Relaxed structures from a DFT study of interstitial H in amorphous In-Nb oxide (In:Nb = 5:1)

They can include metastable forms and reference structures, such as a clean host or a free molecule. Learned potentials proposed many of the starting structures, and made any amorphous part.

A periodic cell (HIn50Nb10O100, charge -1), relaxed in HSE06:
161
Lattice="12.8415 0 0 0 12.8415 0 0 0 12.8415" pbc="T T T"
In 3.904 6.059 0.004
O 4.613 11.053 0.008
O 7.134 8.871 0.282
O 5.7 1.544 0.382
O 5.357 4.657 0.663
O 8.307 5.834 0.747
O 4.238 7.967 0.733
In 9.34 3.966 0.918
O 12.365 5.255 0.904
In 9.719 12.464 0.916
O 2.807 2.653 0.993
In 1.389 4.195 1.02
In 0.51 11.622 1.024
O 12.561 9.533 1.136
O 12.677 1.482 1.209
O 7.509 12.296 1.179
O 9.725 10.371 1.267
O 2.345 5.977 1.359
O 2.486 12.465 1.371
In 1.478 7.914 1.556
In 7.608 10.246 1.776
In 3.808 10.961 2.043
In 6.722 1.353 2.118
O 7.69 3.288 2.063
O 10.309 6.984 2.219
In 3.463 1.278 2.372
Nb 8.361 6.776 2.481
In 11.293 8.776 2.548
O 10.023 0.731 2.597
O 6.402 6.635 2.558
O 10.429 3.918 2.662
O 2.76 9.131 2.742
O 5.632 9.972 2.683
O 5.082 12.753 2.653
In 5.671 4.647 2.752
In 4.798 7.977 2.776
In 11.541 2.178 2.864
O 0.421 3.707 2.913
In 11.873 5.575 2.931
O 5.007 2.678 2.985
O 0.062 7.437 3.011
O 8.256 8.616 2.985
O 0.017 11.706 3.02
O 4.068 5.971 3.6
O 8.616 5.632 3.82
In 8.533 3.518 3.966
O 7.925 11.373 4.001
O 7.321 1.398 4.096
O 10.721 9.658 4.224
O 12.725 1.25 4.31
O 3.522 11.301 4.288
In 5.756 11.508 4.274
O 2.956 1.47 4.42
In 9.085 0.331 4.464
In 1.381 2.864 4.486
Nb 12.62 12.204 4.728
O 6.6 4.032 4.756
In 8.714 9.623 4.796
In 5.484 2.146 4.93
O 9.885 2.326 4.902
O 4.467 8.322 4.907
In 2.576 9.528 4.945
O 11.911 5.186 5.002
O 2.697 4.408 5.226
O 10.856 12.104 5.301
Nb 3.582 6.21 5.397
O 0.548 10.297 5.367
O 7.676 7.934 5.62
O 5.369 0.191 5.787
O 2.278 7.521 5.826
O 10.345 7.333 5.887
O 6.12 10.166 5.88
In 3.155 12.709 5.893
O 5.368 6.362 6.043
In 11.651 9.099 5.959
O 0.967 12.699 6.199
Nb 5.927 8.408 6.328
O 8.7 0.471 6.6
O 1.209 2.739 6.562
O 4.734 3.159 6.622
In 6.513 4.724 6.747
Nb 11.714 5.82 6.683
O 9.528 9.688 6.737
O 2.907 10.705 6.864
In 9.754 2.485 7.019
O 12.624 7.535 6.956
Nb 2.968 3.492 7.111
H 11.022 3.74 7.059
Nb 8.992 7.562 7.221
O 3.203 5.478 7.29
O 11.438 1.073 7.407
In 10.101 11.873 7.359
In 6.767 12.766 7.403
O 7.801 3.214 7.475
O 2.881 1.181 7.592
O 7.733 6.228 7.608
O 10.133 5.81 7.736
O 11.822 10.368 7.657
In 0.997 10.836 7.656
Nb 0.389 1.343 7.803
O 0.263 5.206 7.783
In 1.63 7.041 7.905
O 4.844 8.302 7.908
O 7.309 8.618 7.954
O 5.286 11.39 8.417
O 8.17 11.57 8.444
O 5.789 1.254 8.602
O 5.723 5.04 8.713
O 1.663 9.046 8.768
In 3.722 9.925 8.76
O 0.57 12.568 8.81
O 2.822 3.568 8.944
O 9.793 7.955 8.967
O 0.332 2.561 9.103
In 4.031 0.352 9.162
In 6.812 10.232 9.214
In 6.83 2.85 9.288
In 6.456 6.953 9.304
In 10.79 9.677 9.388
O 10.589 11.866 9.437
O 9.994 3.652 9.74
O 2.083 6.165 9.739
O 8.456 1.486 9.777
In 0.765 4.502 9.831
In 9.984 5.733 9.797
O 2.868 11.591 9.813
In 3.971 5.12 9.864
In 8.766 12.202 10.446
O 11.935 5.697 10.461
O 6.635 8.672 10.526
In 12.336 12.212 10.584
O 8.155 6.304 10.681
O 3.707 9.022 10.687
O 12.393 10.005 10.691
O 11.396 1.378 10.796
O 5.797 3.518 10.905
O 6.859 11.555 10.918
Nb 9.659 2.352 10.998
In 1.617 9.115 10.97
O 9.412 10.069 11.017
O 5.297 6.359 11.149
O 4.115 0.853 11.239
O 0.914 0.489 11.711
O 3.166 4.466 11.692
In 8.454 8.249 11.657
O 0.626 3.478 11.874
O 8.425 3.535 11.931
In 2.841 12.176 11.874
In 6.857 5.026 12.023
O 9.119 0.603 12.061
O 10.501 7.849 12.105
In 5.224 9.082 12.113
Nb 12.566 1.93 12.27
In 4.325 2.809 12.306
In 12.131 6.601 12.277
O 1.052 7.664 12.325
O 1.684 10.601 12.45
In 6.009 12.576 12.405
In 11.069 9.855 12.481
O 10.769 2.795 12.689
O 11.593 11.952 12.687

A periodic cell (HIn50Nb10O100, charge -1), relaxed in r2SCAN:
161
Lattice="12.8415 0 0 0 12.8415 0 0 0 12.8415" pbc="T T T"
O 4.615 11.118 0.024
O 5.905 1.683 0.291
O 7.196 8.835 0.381
O 5.304 4.672 0.652
O 8.328 5.908 0.682
O 4.262 8.066 0.66
O 12.385 5.32 0.829
In 1.462 4.286 0.904
O 2.803 2.666 0.979
In 9.342 4.005 0.951
In 9.75 12.502 1.042
In 0.514 11.727 1.066
O 7.537 12.332 1.132
O 12.654 1.263 1.153
O 12.566 9.601 1.269
O 2.521 12.564 1.294
O 2.351 6.09 1.403
O 9.78 10.376 1.386
In 1.347 7.989 1.562
In 7.596 10.313 1.813
In 3.762 11.001 2.026
In 6.772 1.414 2.114
O 7.631 3.473 2.117
O 10.28 7.06 2.179
O 9.699 1.222 2.392
In 3.436 1.326 2.413
O 6.373 6.669 2.491
Nb 8.332 6.861 2.488
In 11.182 8.889 2.639
O 5.094 12.819 2.601
In 11.552 2.24 2.668
O 0.432 3.702 2.718
O 10.441 4.023 2.714
In 5.705 4.664 2.743
In 4.757 8.013 2.712
O 2.733 9.138 2.722
O 5.594 10.009 2.66
In 11.902 5.627 2.865
O 5.003 2.706 2.988
O 12.824 7.505 3.117
O 8.202 8.672 3.067
O 0.615 11.65 3.15
O 4.103 5.981 3.618
O 8.603 5.717 3.841
O 7.89 11.467 3.833
In 8.537 3.588 4.026
O 10.819 12.223 3.996
O 7.312 1.494 4.113
O 12.654 1.365 4.205
In 5.734 11.561 4.246
O 3.525 11.337 4.259
O 2.891 1.568 4.43
In 1.27 2.983 4.441
In 9.087 0.465 4.462
O 10.557 9.467 4.454
Nb 12.552 12.292 4.589
O 6.574 4.092 4.788
O 4.466 8.405 4.84
O 12.313 4.982 4.935
In 2.485 9.591 4.887
In 8.508 9.767 4.869
In 5.461 2.183 4.96
O 9.789 2.472 5.179
O 2.584 4.511 5.253
Nb 3.567 6.23 5.398
O 0.468 10.194 5.426
O 7.653 7.8 5.621
O 5.299 0.202 5.774
O 2.268 7.554 5.764
O 6.412 10.17 5.798
In 3.047 12.778 5.855
In 11.729 8.872 6.002
O 5.427 6.42 6.062
O 10.453 6.98 6.117
H 11.338 11.869 6.243
O 0.845 12.775 6.164
Nb 5.781 8.416 6.29
O 8.638 0.12 6.497
O 1.147 2.743 6.508
O 4.633 3.214 6.605
Nb 12.053 5.592 6.628
In 6.575 4.768 6.757
O 9.346 9.545 6.844
O 2.801 10.821 6.831
O 12.739 7.378 7.045
Nb 2.877 3.549 7.125
Nb 8.926 7.586 7.053
In 9.718 2.706 7.283
O 3.321 5.548 7.322
O 11.393 1.477 7.423
O 7.674 3.083 7.432
In 10.012 11.625 7.436
In 6.723 12.646 7.378
O 10.683 4.654 7.501
In 0.826 10.814 7.548
O 2.792 1.251 7.593
O 4.523 8.496 7.643
O 0.664 5.043 7.704
O 8.208 5.945 7.748
Nb 0.358 1.371 7.784
O 11.764 9.975 7.795
In 1.806 7.106 7.954
O 7.073 8.347 7.99
O 5.276 11.351 8.409
O 5.735 1.218 8.525
O 8.096 11.421 8.524
O 5.815 5.064 8.684
In 3.606 10.078 8.735
O 0.388 12.51 8.72
O 1.651 9.096 8.79
O 9.876 7.645 8.866
O 2.901 3.589 8.998
In 3.952 0.473 9.172
O 0.481 2.514 9.175
In 6.705 10.093 9.239
In 6.79 2.771 9.303
In 9.921 5.499 9.426
In 6.665 6.811 9.429
O 9.665 3.393 9.543
In 10.809 9.384 9.536
O 10.545 11.731 9.475
O 2.157 6.218 9.809
O 2.796 11.721 9.829
O 8.245 1.303 9.927
In 0.903 4.471 9.854
In 4.055 5.11 9.897
O 11.882 5.524 10.272
In 8.715 11.982 10.517
O 6.756 8.569 10.607
In 12.298 12.139 10.559
O 11.358 1.385 10.744
O 8.254 6.138 10.711
O 3.788 9.134 10.657
O 12.416 9.957 10.773
O 5.708 3.565 10.853
In 1.67 9.134 11.004
O 6.782 11.355 11.034
Nb 9.546 2.195 11.064
O 9.41 9.929 11.079
O 5.336 6.335 11.158
O 4.151 0.899 11.273
O 0.891 0.471 11.631
O 3.089 4.522 11.75
In 8.512 8.054 11.816
O 0.605 3.468 11.874
In 2.849 12.201 11.903
O 8.395 3.448 11.993
O 9.188 0.484 12.05
In 6.862 4.979 12.074
In 12.146 6.508 12.064
O 10.594 7.839 12.056
In 5.328 9.206 12.11
Nb 12.546 1.892 12.212
O 1.011 7.668 12.304
In 4.33 2.848 12.357
In 6.008 12.648 12.384
O 1.698 10.603 12.522
In 11.107 9.837 12.556
O 10.757 2.765 12.714
O 11.569 11.941 12.714
In 3.893 6.156 12.832

A periodic cell (HIn50Nb10O100, charge -1), relaxed in HSE06:
161
Lattice="12.8415 0 0 0 12.8415 0 0 0 12.8415" pbc="T T T"
In 3.943 6.092 0.027
O 4.604 11.088 0.01
O 5.862 1.636 0.302
O 7.176 8.863 0.354
O 5.355 4.632 0.662
O 8.334 5.853 0.728
O 4.27 8.013 0.681
O 12.382 5.291 0.832
In 1.451 4.255 0.924
O 2.836 2.678 0.979
In 9.341 3.963 0.966
In 9.738 12.495 1.017
O 12.695 1.342 1.123
In 0.527 11.694 1.05
O 7.531 12.328 1.137
O 12.561 9.603 1.27
O 2.526 12.544 1.28
O 2.345 6.058 1.351
O 9.77 10.386 1.365
In 1.38 7.963 1.546
In 7.604 10.298 1.81
In 3.762 10.993 2.024
In 6.744 1.397 2.115
O 7.652 3.413 2.138
O 10.284 7.023 2.213
O 9.779 1.14 2.432
In 3.441 1.319 2.395
O 6.389 6.639 2.504
Nb 8.345 6.818 2.495
In 11.21 8.838 2.62
O 5.589 10.003 2.642
O 5.077 12.8 2.595
In 11.585 2.225 2.664
O 10.45 3.978 2.713
In 4.793 8.007 2.717
O 2.728 9.141 2.708
O 0.45 3.707 2.756
In 5.718 4.642 2.757
In 11.907 5.598 2.861
O 5.011 2.692 3.015
O 8.195 8.631 3.039
O 0.004 7.469 3.055
O 0.559 11.727 3.122
O 4.107 5.981 3.597
O 8.606 5.687 3.844
O 7.878 11.419 3.814
In 8.542 3.571 4.039
O 7.31 1.451 4.095
O 12.636 1.372 4.228
In 5.732 11.543 4.229
O 10.82 12.177 4.167
O 3.521 11.316 4.26
O 2.864 1.527 4.394
O 10.549 9.406 4.416
In 9.082 0.448 4.467
In 1.294 2.953 4.454
Nb 12.567 12.3 4.612
O 6.597 4.071 4.819
O 4.482 8.393 4.826
In 8.51 9.732 4.838
O 12.238 5.024 4.945
In 2.481 9.587 4.883
In 5.501 2.17 4.969
O 9.723 2.458 5.242
O 2.639 4.485 5.215
Nb 3.572 6.231 5.365
O 0.448 10.25 5.404
O 7.649 7.815 5.642
O 5.288 0.188 5.749
O 2.288 7.555 5.721
O 6.38 10.158 5.785
In 3.049 12.77 5.845
O 5.407 6.417 6.045
In 11.697 8.93 6.001
O 10.413 7.022 6.165
O 0.861 12.806 6.166
Nb 5.773 8.419 6.287
O 8.565 0.016 6.445
H 11.38 11.963 6.413
O 1.193 2.78 6.525
O 4.671 3.2 6.606
Nb 11.989 5.657 6.613
In 6.554 4.779 6.787
O 9.348 9.569 6.815
O 2.77 10.814 6.827
O 12.751 7.415 6.938
Nb 2.926 3.561 7.102
Nb 8.894 7.617 7.091
In 9.741 2.794 7.319
O 3.266 5.553 7.267
In 6.688 12.571 7.347
O 11.446 1.606 7.434
In 9.966 11.624 7.429
O 7.696 3.148 7.511
O 10.636 4.734 7.523
In 0.812 10.846 7.546
O 2.82 1.242 7.579
O 4.519 8.51 7.612
O 0.556 5.112 7.724
Nb 0.381 1.407 7.79
O 8.176 5.993 7.766
O 11.792 9.954 7.807
In 1.77 7.099 7.923
O 7.056 8.378 7.998
O 5.261 11.31 8.399
O 5.76 1.155 8.523
O 8.087 11.416 8.539
O 5.741 5.174 8.667
In 3.586 10.059 8.728
O 0.38 12.543 8.712
O 1.643 9.079 8.785
O 2.921 3.622 8.947
O 9.855 7.691 8.885
In 3.952 0.461 9.159
O 0.532 2.526 9.181
In 6.809 2.685 9.321
In 6.697 10.112 9.266
In 6.658 6.833 9.448
In 9.923 5.542 9.462
In 10.805 9.427 9.531
O 10.543 11.732 9.466
O 9.721 3.434 9.592
In 0.861 4.503 9.823
O 2.141 6.205 9.774
O 2.808 11.713 9.815
O 8.327 1.316 9.9
In 4.04 5.137 9.902
O 11.867 5.564 10.314
In 8.725 12.015 10.506
O 6.728 8.586 10.612
In 12.292 12.156 10.551
O 11.372 1.394 10.743
O 8.256 6.178 10.73
O 3.763 9.12 10.655
O 5.762 3.552 10.83
O 12.4 9.977 10.773
In 1.65 9.127 10.992
O 6.8 11.413 11.011
Nb 9.584 2.214 11.067
O 9.418 9.948 11.076
O 4.133 0.896 11.25
O 5.357 6.321 11.193
O 0.887 0.48 11.617
O 3.155 4.501 11.73
In 8.505 8.113 11.801
O 0.627 3.474 11.862
In 2.844 12.2 11.883
O 9.202 0.501 12.044
O 8.414 3.436 12
In 6.886 4.967 12.065
In 12.115 6.522 12.113
O 10.567 7.856 12.13
In 5.284 9.159 12.118
Nb 12.571 1.909 12.193
In 4.347 2.829 12.325
O 0.97 7.692 12.306
In 6 12.605 12.415
O 1.691 10.61 12.484
In 11.11 9.854 12.559
O 10.771 2.769 12.694
O 11.586 11.952 12.726

A periodic cell (HIn50Nb10O100, charge -1), relaxed in r2SCAN:
161
Lattice="12.8415 0 0 0 12.8415 0 0 0 12.8415" pbc="T T T"
In 3.882 6.198 0.069
O 10.632 2.702 0.175
O 5.795 1.625 0.285
O 7.135 8.894 0.333
O 4.215 8.148 0.642
O 5.294 4.703 0.71
O 8.261 6.042 0.816
In 1.412 4.291 0.873
O 12.265 5.26 0.883
O 12.686 1.175 0.953
O 2.803 2.71 1.006
In 0.514 11.755 0.966
In 9.863 12.346 1.04
O 7.617 12.353 1.043
In 9.34 4.216 1.111
O 12.707 9.597 1.215
O 2.52 12.432 1.171
O 9.827 10.246 1.327
O 2.293 6.089 1.415
In 1.339 7.973 1.584
In 7.628 10.295 1.804
In 3.886 11.021 1.933
In 6.72 1.379 2.101
O 7.657 3.388 2.179
In 3.414 1.336 2.397
In 11.57 2.22 2.375
O 10.244 6.981 2.438
In 11.174 8.863 2.521
O 0.402 3.657 2.648
O 6.321 6.684 2.584
O 5.608 10.018 2.623
O 5.067 12.816 2.583
O 10.074 0.733 2.67
Nb 8.282 6.898 2.663
In 4.739 8.044 2.692
O 2.736 9.193 2.668
In 5.714 4.643 2.807
O 10.418 3.918 2.874
In 11.881 5.593 2.94
O 0.093 11.764 3
O 4.995 2.667 3.069
O 12.801 7.494 3.103
O 8.195 8.72 3.209
O 4.02 5.949 3.567
O 7.885 11.492 3.636
O 8.51 5.588 3.86
O 7.343 1.418 4.101
In 8.545 3.482 4.125
O 12.483 1.448 4.176
O 3.544 11.369 4.214
In 5.769 11.563 4.222
O 2.653 1.496 4.333
O 10.644 9.687 4.28
In 1.128 3.029 4.449
In 9.098 0.35 4.543
Nb 12.577 12.469 4.635
O 6.567 4.075 4.832
O 4.412 8.356 4.805
In 2.557 9.604 4.837
In 5.572 2.196 5.043
O 12.373 4.842 4.956
In 8.628 10.039 4.959
O 2.489 4.516 5.221
Nb 3.481 6.251 5.327
O 9.593 2.29 5.431
O 0.585 10.235 5.38
O 10.902 12.183 5.351
O 7.557 7.484 5.555
O 6.444 10.02 5.605
O 2.188 7.592 5.716
O 5.322 0.206 5.787
In 3.107 12.823 5.806
O 10.327 6.554 5.919
In 11.705 9.024 5.879
O 5.296 6.36 6.008
O 0.911 12.785 6.115
Nb 5.853 8.317 6.209
O 8.471 12.006 6.21
O 1.007 2.806 6.534
O 4.526 3.237 6.59
Nb 11.9 5.528 6.588
O 9.563 9.127 6.609
In 6.476 4.8 6.813
O 2.975 10.917 6.847
Nb 8.907 7.346 6.892
O 12.519 7.422 6.918
Nb 2.783 3.64 7.087
O 3.188 5.602 7.273
O 7.448 3.068 7.42
In 0.936 10.825 7.447
In 6.74 12.575 7.438
O 11.389 1.209 7.479
O 2.7 1.387 7.513
In 9.575 2.62 7.504
O 10.732 4.441 7.607
O 4.646 8.54 7.62
O 11.702 10.372 7.581
In 10.22 12.069 7.57
O 0.565 5.188 7.745
Nb 0.39 1.368 7.828
O 8.184 5.79 7.841
In 1.637 7.131 7.827
O 7.175 8.291 7.845
O 8.669 0.736 8.252
O 5.7 1.157 8.599
O 1.707 9.144 8.623
O 5.651 5.311 8.68
O 9.931 7.487 8.711
In 3.734 10.053 8.713
O 8.943 10.683 8.723
O 0.717 12.506 8.724
O 2.835 3.697 9
In 6.907 10.232 8.952
H 8.407 0.945 9.186
In 3.764 0.952 9.205
O 0.43 2.547 9.176
In 10.616 9.404 9.195
In 6.721 2.822 9.359
In 9.802 5.433 9.436
In 6.657 6.944 9.431
O 9.216 3.373 9.634
O 10.892 12.046 9.647
O 3.426 11.821 9.72
In 0.828 4.56 9.831
O 2.041 6.403 9.791
In 3.972 5.272 9.931
O 11.755 5.456 10.315
O 6.793 8.757 10.472
O 12.337 9.57 10.487
O 7.761 1.451 10.609
O 3.695 9.097 10.627
In 9.097 11.765 10.642
In 12.705 11.788 10.575
O 11.172 1.883 10.686
O 8.204 6.241 10.767
In 1.606 8.855 10.815
O 7.051 11.508 10.787
O 5.637 3.737 10.853
O 9.603 9.775 11.148
O 3.878 1.183 11.246
O 5.31 6.51 11.245
Nb 9.373 2.268 11.337
O 0.859 0.652 11.398
O 0.553 3.559 11.834
O 3.047 4.638 11.771
In 3.034 12.172 11.788
In 8.527 8.081 11.882
O 1.417 10.85 11.862
Nb 12.509 1.932 12.015
In 5.322 9.164 11.99
O 9.4 0.448 12.091
In 6.821 5.12 12.116
In 12.059 6.427 12.093
O 8.374 3.67 12.184
In 6.32 12.761 12.165
O 0.913 7.636 12.321
In 4.309 2.943 12.375
In 11.304 9.649 12.429
O 10.522 7.7 12.483
O 11.624 11.774 12.587
O 4.753 11.191 12.697

A periodic cell (HIn50Nb10O100, charge -1), relaxed in HSE06:
161
Lattice="12.8415 0 0 0 12.8415 0 0 0 12.8415" pbc="T T T"
In 3.935 6.141 0.096
O 10.672 2.727 0.166
O 5.801 1.555 0.258
O 7.13 8.904 0.309
O 5.344 4.66 0.713
O 4.24 8.088 0.669
In 1.425 4.282 0.884
O 12.305 5.282 0.874
O 8.273 5.975 0.85
O 12.716 1.206 0.986
O 2.837 2.712 1.003
In 0.496 11.756 0.996
In 9.836 12.346 1.045
In 9.315 4.147 1.107
O 7.603 12.304 1.083
O 12.692 9.614 1.223
O 2.504 12.409 1.179
O 9.827 10.252 1.346
O 2.299 6.082 1.366
In 1.344 7.961 1.562
In 7.636 10.245 1.822
In 3.847 10.994 1.961
In 6.687 1.381 2.101
O 7.656 3.349 2.196
In 3.403 1.33 2.394
In 11.572 2.224 2.388
O 10.247 6.987 2.431
In 11.186 8.859 2.533
O 6.339 6.661 2.592
O 5.592 10.007 2.613
O 5.036 12.801 2.568
O 10.09 0.715 2.676
O 0.414 3.664 2.66
Nb 8.302 6.858 2.655
In 4.764 8.028 2.708
O 2.727 9.178 2.661
In 5.715 4.634 2.82
O 10.417 3.91 2.854
In 11.881 5.591 2.913
O 0.122 11.801 3.04
O 4.999 2.657 3.079
O 12.805 7.483 3.053
O 8.186 8.672 3.204
O 4.031 5.943 3.566
O 7.868 11.455 3.634
O 8.524 5.578 3.864
O 7.329 1.384 4.086
In 8.541 3.481 4.126
O 12.471 1.489 4.194
O 3.546 11.332 4.233
In 5.764 11.546 4.202
O 2.63 1.461 4.312
O 10.631 9.659 4.288
In 1.155 3.038 4.449
In 9.086 0.337 4.535
Nb 12.575 12.528 4.644
O 4.405 8.334 4.807
In 2.541 9.575 4.837
O 6.58 4.059 4.862
O 12.345 4.899 4.945
In 8.614 10.015 4.949
In 5.585 2.184 5.04
O 2.541 4.487 5.193
Nb 3.486 6.238 5.32
O 10.915 12.203 5.345
O 9.556 2.285 5.426
O 0.594 10.204 5.415
O 7.542 7.481 5.6
O 6.421 9.994 5.584
O 2.197 7.565 5.715
O 5.322 0.191 5.76
In 3.108 12.802 5.8
In 11.681 9.065 5.907
O 5.28 6.36 6.016
O 10.284 6.597 5.959
O 0.91 12.787 6.109
Nb 5.842 8.319 6.218
O 8.475 11.964 6.171
O 1.064 2.809 6.532
O 4.551 3.212 6.59
Nb 11.871 5.578 6.565
O 9.535 9.15 6.62
In 6.465 4.815 6.847
Nb 8.884 7.388 6.932
O 12.506 7.448 6.892
O 2.952 10.929 6.878
Nb 2.821 3.625 7.08
O 3.153 5.582 7.233
In 6.746 12.522 7.396
O 11.448 1.24 7.455
O 2.722 1.352 7.514
In 9.604 2.667 7.486
O 7.487 3.151 7.505
In 0.921 10.832 7.457
O 10.708 4.493 7.567
O 4.641 8.584 7.602
O 11.681 10.405 7.596
In 10.213 12.091 7.555
O 0.495 5.223 7.739
Nb 0.422 1.374 7.827
In 1.61 7.116 7.82
O 8.164 5.846 7.892
O 7.148 8.32 7.857
O 8.71 0.775 8.101
O 5.713 1.117 8.56
O 1.669 9.129 8.635
O 5.592 5.391 8.672
O 9.914 7.547 8.739
In 3.688 10.025 8.726
O 8.926 10.734 8.739
O 0.713 12.515 8.732
O 2.853 3.7 8.958
In 6.906 10.249 8.971
H 8.504 0.969 9.053
O 0.447 2.561 9.15
In 3.793 0.883 9.186
In 10.586 9.469 9.223
In 6.723 2.734 9.368
In 9.818 5.478 9.439
In 6.666 6.947 9.442
O 10.855 12.098 9.646
O 9.384 3.408 9.654
In 0.789 4.566 9.798
O 2.033 6.345 9.758
O 3.456 11.782 9.751
In 3.954 5.28 9.931
O 11.757 5.491 10.333
O 7.963 1.418 10.432
O 6.759 8.769 10.469
O 12.3 9.641 10.501
O 3.654 9.063 10.635
In 12.655 11.849 10.588
In 9.055 11.853 10.644
O 11.235 1.838 10.734
O 5.701 3.701 10.842
O 8.211 6.271 10.786
In 1.56 8.927 10.833
O 7.022 11.55 10.789
O 3.831 1.182 11.218
O 9.577 9.856 11.168
Nb 9.44 2.285 11.3
O 5.335 6.491 11.269
O 0.857 0.665 11.427
O 0.585 3.563 11.835
O 3.122 4.61 11.764
In 8.52 8.142 11.841
In 2.996 12.19 11.795
O 1.388 10.883 11.855
In 5.281 9.094 11.993
O 9.375 0.486 12.132
Nb 12.542 1.952 12.062
In 6.849 5.102 12.102
In 12.043 6.454 12.11
O 8.386 3.626 12.16
In 4.338 2.91 12.349
O 0.879 7.682 12.309
In 6.25 12.592 12.299
O 10.507 7.741 12.439
In 11.278 9.688 12.445
O 11.619 11.802 12.623
O 4.686 11.129 12.712

A periodic cell (In50Nb10O100), relaxed in r2SCAN:
160
Lattice="12.8415 0 0 0 12.8415 0 0 0 12.8415" pbc="T T T"
In 3.817 6.202 0.106
O 10.549 2.567 0.166
O 5.577 1.47 0.344
O 7.1 8.932 0.308
O 4.176 8.141 0.695
In 1.367 4.294 0.845
O 5.251 4.745 0.76
O 8.251 6.029 0.84
O 12.687 1.178 0.938
O 12.164 5.21 0.869
In 0.523 11.717 0.947
In 9.843 12.38 0.94
O 2.712 2.687 1.04
O 7.611 12.386 0.952
In 9.385 4.205 1.129
O 12.696 9.563 1.143
O 2.546 12.392 1.198
O 9.809 10.277 1.268
O 2.278 6.053 1.52
In 1.36 7.966 1.638
In 7.616 10.327 1.759
In 3.952 11.046 1.997
In 6.705 1.407 2.054
O 7.659 3.394 2.167
In 3.423 1.315 2.359
In 11.609 2.192 2.402
In 11.163 8.801 2.412
O 10.25 6.909 2.467
O 10.101 0.713 2.616
O 6.32 6.738 2.583
O 0.414 3.671 2.667
Nb 8.288 6.873 2.655
O 5.642 10.028 2.684
O 5.093 12.831 2.679
In 5.716 4.704 2.826
In 4.739 8.07 2.776
O 2.777 9.166 2.769
O 4.975 2.733 2.931
O 10.424 3.873 2.897
In 11.902 5.545 2.962
O 0.172 11.739 2.992
O 12.787 7.468 3.117
O 8.252 8.718 3.122
O 7.964 11.513 3.582
O 4.111 6.043 3.744
O 8.452 5.565 3.88
O 7.278 1.44 4.082
In 8.494 3.465 4.149
O 12.583 1.406 4.155
O 10.741 9.667 4.182
O 3.626 11.37 4.296
In 5.877 11.636 4.304
O 2.866 1.585 4.398
In 1.213 3.046 4.443
In 9.096 0.396 4.46
Nb 12.585 12.419 4.612
O 6.474 4.064 4.84
In 8.743 9.997 4.811
In 5.342 2.205 4.895
In 2.596 9.63 4.912
O 12.403 4.746 4.978
O 4.5 8.421 4.996
O 2.523 4.585 5.317
O 0.585 10.192 5.346
O 10.864 12.152 5.282
O 9.561 2.293 5.468
Nb 3.56 6.296 5.508
O 7.556 7.527 5.548
O 6.67 10.026 5.512
In 11.742 8.915 5.786
O 5.356 0.282 5.855
O 10.333 6.392 5.912
O 2.28 7.635 5.894
In 3.146 12.798 5.857
O 0.94 12.746 6.069
O 8.372 12.243 6.185
Nb 6.014 8.433 6.259
O 5.312 6.487 6.355
O 1.056 2.776 6.516
O 9.579 9.017 6.461
O 4.527 3.223 6.613
Nb 11.906 5.412 6.603
In 6.463 4.671 6.831
Nb 8.957 7.249 6.893
O 12.516 7.314 6.869
O 2.898 10.87 6.877
Nb 2.784 3.621 7.137
In 7.064 0.615 7.295
O 11.471 1.157 7.404
O 7.423 2.804 7.398
O 3.217 5.575 7.427
In 0.852 10.773 7.417
In 10.204 12.087 7.435
O 2.719 1.346 7.522
O 11.652 10.285 7.466
In 9.651 2.518 7.602
O 10.772 4.34 7.697
O 8.223 5.617 7.734
Nb 0.448 1.32 7.81
O 0.579 5.106 7.78
O 5.286 9.508 7.804
In 1.554 7.059 7.914
O 7.249 8.065 7.917
O 8.906 0.685 8.495
O 8.836 10.658 8.488
O 9.925 7.474 8.655
O 1.638 9.093 8.655
O 0.752 12.447 8.709
O 5.732 1.171 8.774
O 5.761 5.021 8.778
In 3.567 10.091 8.782
In 6.99 9.989 9.017
O 0.441 2.513 9.145
O 2.878 3.589 9.052
In 10.581 9.476 9.166
In 3.756 1.02 9.251
In 6.747 2.881 9.495
In 9.787 5.392 9.453
In 6.647 6.769 9.484
O 10.921 11.793 9.518
O 9.023 3.377 9.654
O 2.003 6.318 9.848
O 3.555 11.863 9.768
In 0.77 4.512 9.883
In 3.954 5.163 9.995
In 8.972 12.031 10.238
O 11.712 5.478 10.352
O 6.715 8.617 10.525
O 12.309 9.514 10.517
O 6.926 11.568 10.455
O 11.093 1.942 10.617
O 3.64 9.05 10.632
In 12.7 11.752 10.554
O 8.22 6.217 10.787
O 7.558 1.508 10.927
In 1.547 8.827 10.885
O 5.587 3.721 10.998
O 9.474 9.847 11.019
O 5.251 6.448 11.229
O 0.763 0.644 11.346
O 3.692 1.253 11.27
Nb 9.299 2.239 11.355
O 0.482 3.523 11.831
In 8.491 8.129 11.844
O 1.438 10.86 11.842
In 3.068 12.177 11.816
O 9.448 0.352 11.921
O 2.966 4.626 11.854
Nb 12.422 1.9 11.991
In 5.255 9.141 12.023
In 6.354 12.774 12.048
In 12.008 6.477 12.132
O 8.409 3.724 12.211
In 6.803 5.106 12.203
O 0.963 7.535 12.373
In 11.162 9.742 12.372
In 4.242 2.93 12.452
O 10.471 7.768 12.524
O 11.649 11.804 12.568
O 4.795 11.186 12.698
